First-principles data

## Fe<sub>8</sub>P<sub>2</sub>Sb<sub>5</sub>As (No. 8)
HISS results
total magnetic moment per atom: 1.00 μB per atom

## C<sub>7</sub>H<sub>7</sub>Cl<sub>2</sub>CuN<sub>7</sub> (No. 2)
PBEsol+SOC results
total magnetic moment per atom: 0.04 μB per atom